Calculated properties

[r²SCAN] tetragonal Zr2Zn in I4/mcm, No. 140, spin-orbit: if heavy: r2SCAN resistivity of a square wire of width 8 nm at 300 K, including any spin-orbit correction = 77.0 μΩ cm
[r²SCAN] orthorhombic Mg2ScO3 in Immm, No. 71: r2SCAN resistivity of a square wire of width 8 nm at 300 K, including any spin-orbit correction = 31.7 μΩ cm, Drude momentum relaxation time of electrons at 300 K in r2SCAN, with any spin-orbit coupling correction included = 8.9 fs, Ziman resistivity ρe-ph at T = 77 K (r²SCAN plus SOC correction, if any) = 4.98 μΩ cm, unscreened plasma frequency (r2SCAN, spin-orbit corrected where applicable) = 3.60 eV, r2SCAN phonon-limited temperature coefficient of resistivity α at 300 K with any correction for spin-orbit coupling = 0.399 % per K, r2SCAN electrical resistivity anisotropy ratio (max/min, including any SOC correction) = 28.56
[r²SCAN] monoclinic Y6P5 in C2/m, No. 12: r2SCAN resistivity of a square wire of width 8 nm at 300 K, including any spin-orbit correction = 59.4 μΩ cm, Drude momentum relaxation time of electrons at 300 K in r2SCAN, with any spin-orbit coupling correction included = 31.8 fs, Ziman resistivity ρe-ph at T = 77 K (r²SCAN plus SOC correction, if any) = 2.57 μΩ cm, unscreened plasma frequency (r2SCAN, spin-orbit corrected where applicable) = 2.56 eV, r2SCAN phonon-limited temperature coefficient of resistivity α at 300 K with any correction for spin-orbit coupling = 0.390 % per K, resistivity anisotropy ρ_max/ρ_min = 1.20
[r²SCAN] orthorhombic CaNiSi2 in Cmcm, No. 63, spin-orbit: if heavy: r2SCAN resistivity of a square wire of width 8 nm at 300 K, including any spin-orbit correction = 25.7 μΩ cm